Ta3Nb4Co6 intermetallic in R-3m, (10-11) slab, t_film = 8.4 Å
functional: PBEsol
density of electronic states g(E) within roughly 0.2 eV on either side of the Fermi level: 1.313 states/eV per atom

FeCo6Ni2 in Immm, (110) surface, 9.3 Å film
functional: LDA
density of electronic states g(E) within roughly 0.2 eV on either side of the Fermi level: 1.273 states/eV per atom
max. atomic spin moment ms: 2.735 μB

V3Cu intermetallic in Cmmm, (010) slab, t_film = 3.9 Å
functional: vdW-DF-C09
density of electronic states g(E) within roughly 0.2 eV on either side of the Fermi level: 1.245 states/eV per atom

TiAl (titanium monoaluminide) in Pmma, (010) slab, t_film = 9.7 Å
functional: PBEsol
density of electronic states g(E) within roughly 0.2 eV on either side of the Fermi level: 1.177 states/eV per atom